Calculated properties

platinum selenide PtSe<sub>2</sub>, ultrathin sheet by HSE06 → calculated energy gap 1.9 eV
tungsten oxide WO<sub>3</sub> [P-42<sub>1</sub>m, tetragonal] by PBEsol (remark: without LO-TO splitting) → ω<sub>max</sub>(Γ) 1038 1/cm
gallium antimonide GaSb, at the lattice parameters of InSb by PBEsol → bulk modulus K 17 GPa [lab value: unstrained GaSb (phase not stated): bulk modulus = 56.4 GPa (298 K, cubic, from single-crystal elastic constants)]
potassium lanthanum zirconium oxide KLaZr<sub>2</sub>O<sub>6</sub> [P4/mmm, tetragonal] by PBEsol → elastic stiffness c33 348.4 GPa, elastic stiffness c44 68.27 GPa, ν<sub>H</sub> 0.279, aggregate compressional wave velocity V<sub>P</sub> 7.201 km s⁻¹, polycrystalline transverse sound velocity 3.986 km s⁻¹, Debye temperature (elastic) 549.6 K
ZnTe [F-43m], +1.2% biaxial strain in the (001) plane by HSE06 → calculated E<sub>g</sub>^dir 1.613 eV [lab value: unstrained ZnTe (F-43m): band gap = 2.3 eV (bulk)]
lithium hafnium nitride Li<sub>2</sub>HfN<sub>2</sub> [P-3m1, trigonal] by PBE → bulk modulus K 134 GPa
Bi<sub>4</sub>S<sub>3</sub>Te<sub>3</sub>, ultrathin sheet, ε<sub>biax</sub> = +1.6% in plane by PBEsol → strain energy per atom 3.242 meV/atom, mean in-plane 2D stress (positive = tensile) 1.218 N/m
In<sub>2</sub>Cu intermetallic [I4/mcm, tetragonal], under 20 GPa by SCAN → DOS within ~0.2 eV of E<sub>F</sub> 0.291 states/eV per atom
TiRuNiAl intermetallic [P4mm, tetragonal] by RPBE → DOS within ~0.2 eV of E<sub>F</sub> 0.374 states/eV per atom
Ga<sub>4</sub>TeSe<sub>3</sub> [P3m1, trigonal], under uniaxial strain of -0.75% in the [1-100] direction by PET-OMAD-S+D3(BJ) (machine-learned potential) → average volume per atom 24 Å^3/atom
Ni3AuCu2Sn2 [Pm], +2.4% biaxial strain in the (001) plane by r2SCAN → average volume per atom 14 Å^3/atom
indium gallium oxide InGaO<sub>2</sub>, ultrathin sheet by PBEsol → calculated energy gap 0.9 eV
PbCu2S2 [I4/mmm] by PBEsol → bulk modulus K 84 GPa
titanium tin fluoride TiSnF<sub>8</sub>, ultrathin sheet by HSEsol → calculated E<sub>g</sub>^dir 6.040 eV
CoCu intermetallic [Pmmn, orthorhombic], at the lattice parameters of PtCu by PBE (remark: doubtful) → average electron speed at the Fermi level 2.746 10⁵ m/s
GeSi<sub>3</sub>O<sub>8</sub> [P3m1, trigonal] by MACE-MPA-0+D3(BJ) (machine-learned potential) → enthalpy of formation -2.6 eV/atom
lanthanum iron oxide La<sub>2</sub>FeO<sub>4</sub> [Cmce, orthorhombic] by PBE+U → unit-cell edge length a 5.505 Å, lattice parameter b 12.51 Å, c-axis length 5.901 Å
yttrium aluminum oxide YAlO<sub>3</sub> [R-3c, rhombohedral], (0001) plane strained biaxially by +1% by PET-MAD-S 1.6 (machine-learned potential) → min. optical phonon freq. at Γ (imag. as negative) 14.37 1/cm
hafnium zirconium tantalum silicide HfZrTa<sub>2</sub>Si<sub>4</sub> [Pmmm, orthorhombic] by optB86b-vdW → DOS within ~0.2 eV of E<sub>F</sub> 0.447 states/eV per atom
SnGe<sub>2</sub>Si<sub>2</sub> [Cm, monoclinic], (001) plane strained biaxially by +1% by PBEsol → strain energy per atom 1.926 meV/atom, avg. in-plane stress (+ = tension) 1.348 GPa
Tl2HI [P4/mmm], at 1 GPa by PBE → DOS within ~0.2 eV of E<sub>F</sub> 0.078 states/eV per atom
MgSiAs<sub>2</sub> [R-3m, rhombohedral] by PBE (remark: without LO-TO splitting) → ω<sub>max</sub>(Γ) 261 1/cm
H<sub>4</sub>CoO<sub>2</sub>BrCl [Cm, monoclinic] by PBE → enthalpy of formation -0.8 eV/atom
L11 CuPt, (0001) plane strained biaxially by +0.5% by PBE → average volume per atom 14 Å^3/atom
zirconium zinc silicide ZrZnSi [P-62m, hexagonal] by MACE-MPA-0 (machine-learned potential) → average volume per atom 17 Å^3/atom
zinc indium gallium telluride ZnInGaTe<sub>4</sub> [C2, monoclinic], (001) plane strained biaxially by +3% by r2SCAN → unit-cell edge length a 8.473 Å, lattice parameter b 12.72 Å, c-axis length 6.105 Å, calculated density 5.310 g/cm^3, mean nearest-neighbour (NN) spacing 2.691 Å, minimum first-shell distance around In 2.832 Å
lanthanum iron aluminum oxide La<sub>2</sub>FeAlO<sub>6</sub> [I4/m, tetragonal], (110) plane strained biaxially by -3% by PBE (remark: doubtful: the cells may be in different spin or electronic states, so their differences needn't come from the stated change) → DOS within ~0.2 eV of E<sub>F</sub> 0.431 states/eV per atom, spin polarization near E<sub>F</sub> -99.99 %, maximum local spin moment 0.878 μ_B, strain energy per atom -12.79 meV/atom, avg. in-plane stress (+ = tension) -8.276 GPa
barium titanium manganese oxide Ba<sub>3</sub>Ti<sub>4</sub>Mn<sub>2</sub>O<sub>15</sub> [C2/m, monoclinic] by r2SCAN → magnetic moment 0.0 Bohr magnetons per atom
Cu2ScAlO4 [P-3m1], on the lattice of Cu2GaAlO4 by PBEsol → min. optical phonon freq. at Γ (imag. as negative) 44.82 1/cm, ε<sub>∞</sub> (isotropic average) 6.276
lead lanthanum tin oxide PbLa<sub>2</sub>SnO<sub>6</sub> [R3, rhombohedral] by PBE → enthalpy of formation -2.4 eV/atom
GeSi<sub>5</sub> [Imm2, orthorhombic] by PBE (remark: without LO-TO splitting) → ω<sub>max</sub>(Γ) 498 1/cm
InBP2 [P-4m2] by PET-OMat-S (machine-learned potential) → min. optical phonon freq. at Γ (imag. as negative) 105.9 1/cm